- orthorhombic Ni1 Pd1 V1 (space group Imm2): GGA-PBE electronic density of states near the Fermi level (within about 0.2 eV) 0.923 states/eV per atom, average electron speed at the Fermi level 3.266 10⁵ m/s
- orthorhombic Ge2 Nb1 Si2 W1 (space group Amm2), (010) surface, 4.7 Å thick film: GGA-PBE electronic density of states near the Fermi level (within about 0.2 eV) 0.964 states/eV per atom